| Formula | Space group | System | Theory | Result | measured |
|---|---|---|---|---|---|
| rutile-type tungsten dioxide | - | - | r2SCAN | formation energy from the elements -2.0 eV/atom | WO2 (P21/c): formation enthalpy = -570.66 kJ/mol (298 K) |
| GeBiInTe4 | - | two-dimensional crystal, -1% biaxial strain in its plane | GLLB-SC | theoretical min. direct gap 1.116 eV | - |
| ordered Zr0.5Ti0.5Ge | Pmma | +1% biaxial strain in the (001) plane | PBEsol | D(E) averaged from about 0.4 eV below to about 0.4 eV above EF 0.563 states/eV per atom; ΔE vs. the undeformed cell 2.278 meV/atom; mean in-plane stress σ∥ (positive = tensile) 1.909 GPa | - |
| MoRu3 | P63/mmc | - | r²SCAN+D3(BJ) | volume 14 A^3/atom | - |
| Pd2Si (palladium silicide) | Pnnm | at 10 GPa | r2SCAN | maximum distance from Si to its first-shell neighbors 2.774 Å; volume change -6.210 % | - |
| HfTiVN3 | I4mm | -1.2% biaxial strain in the (001) plane | PBEsol | perpendicular strain ε⊥ along the (001) normal 0.558 % | - |
| LaNdO3 | P3m1 | - | MACE-MPA-0 (machine-learned potential) | G_VRH 37.63 GPa; isotropic Young's modulus in the Voigt–Reuss–Hill (VRH) scheme 102.0 GPa; single-crystal elastic constant C11 198.8 GPa; single-crystal elastic constant C12 118.5 GPa; single-crystal elastic constant C13 81.24 GPa; single-crystal elastic constant C33 134.9 GPa | - |
| CuAu-type copper indium diselenide | - | at 0.5 GPa | vdW-DF2 | lowest zone-centre optic mode frequency (negative when imaginary) 46.91 cm^-1 | - |